{"formula": "monoclinic hafnium(IV) oxide", "case": "Co(Hf), charge 0, spin 5/2, about C1 symmetry, nucleus: O with 1 Co at 2.13 Å and 2 Hf at 2.22 to 2.25 Å, 2.13 Å from the atom with the most spin", "xc": "HSE06", "remark": "a lower, rearranged state exists", "smallest-magnitude principal value of the ¹⁷O hyperfine tensor [MHz]": 1.74, "intermediate-magnitude principal value of the ¹⁷O hyperfine tensor [MHz]": 9.77, "¹⁷O principal hyperfine coupling constant (largest in magnitude) [MHz]": -66.4, "core-polarization contribution to the ¹⁷O isotropic hyperfine coupling constant [MHz]": 23.2}
{"formula": "alpha-quartz silicon(IV) oxide", "sg": "No. 154", "case": "Ge(Si)–Al(Si) complex, charge 0, spin 1/2, about C1 symmetry, nucleus: O with 1 Si at 1.62 Å and 1 Ge at 1.71 Å, 2.82 Å from the atom with the most spin", "xc": "HSE06", "remark": "HSE06, which gave the structure, may spread the hole too far", "smallest-magnitude principal value of the ¹⁷O hyperfine tensor [MHz]": 7.13, "intermediate-magnitude principal value of the ¹⁷O hyperfine tensor [MHz]": 7.35, "¹⁷O principal hyperfine coupling constant (largest in magnitude) [MHz]": -11.5, "core-polarization contribution to the ¹⁷O isotropic hyperfine coupling constant [MHz]": 5.01}